Calculated properties

crystal & space group & method & alloy formation enthalpy from the F-43m parent compounds CoN and FeN [meV per atom] \\
\hline
Co1 Fe1 N2 & P-4m2 & RPA@r2SCAN & -27.73 \\